Computed values

We ran r2SCAN+rVV10 on the band of the free N-H stretch of hydrogen-bonded NH2 bonded to Si (the lower in wavenumber of 2 such; one mode per cell) at the reacting site before the step N-H* + N-Hf(NH2)3* → (N)2Hf(NH2)2* + NH3 (earlier: HfCl4 binds at N-H and loses Cl as HCl, then NH3 replaces the grafted group's Cl with NH2, releasing HCl (three times)) on (0001) surface of β-Si3N4 bearing 6.0 NH2 and 6.0 NH per square nanometer (supercell cross-section 1.5 nm²) (remark: such values missed their lab check in r2SCAN+rVV10; rough for a hydrogen-bonded group) and found that its anharmonic wavenumber (Morse estimate) is 3363 cm-1. When the band of the O-H stretch of weakly hydrogen-bonded OH bonded to two Al (the lower in wavenumber of 2 such; one mode per cell) at the reacting site before the step O-SiMe3* + TiCl4 → O-TiCl3* + SiMe3Cl (earlier: SiMe3(NMe2) binds at O-H and loses NMe2 as HNMe2) on hydroxylated α-Al2O3(0001) (15.3 bridging OH/nm²) (supercell cross-section 1.4 nm²) is calculated with r2SCAN+rVV10 (remark: such values missed their lab check in r2SCAN+rVV10; rough for a hydrogen-bonded group), the anharmonic wavenumber (Morse estimate) is 3662 cm-1. When the band of the O-H stretch of weakly hydrogen-bonded OH bonded to Si (the higher in wavenumber of 2 such; one mode per cell) at the reacting site before the step Hf-O-H* + AlMe3 → Hf-O-AlMe2* + CH4 (earlier: HfCl4 binds at O-H and loses Cl as HCl, then H2O replaces the grafted group's Cl with OH, releasing HCl (three times)) on (101)-oriented alpha-cristobalite SiO2 with 4.9 Q3 Si-OH surface sites per nm² (supercell cross-section 1.6 nm²) is calculated with r2SCAN+rVV10 (remark: such values missed their lab check in r2SCAN+rVV10; rough for a hydrogen-bonded group), the anharmonic wavenumber (Morse estimate) is 3586 cm-1. We ran r2SCAN+rVV10 on the band of the O-H stretch of hydrogen-bonded OH bonded to Al and Hf (one mode per cell) at the reacting site after the step O-H* + HfCl4 → O-HfCl3* + HCl on (10-10) face of AlN whose topmost Al atoms each carry one OH and whose topmost N atoms each carry one H (supercell cross-section 0.9 nm²) (remark: the product may have lower forms; rough for a hydrogen-bonded group) and found that its anharmonic wavenumber (Morse estimate) is 3243 cm-1.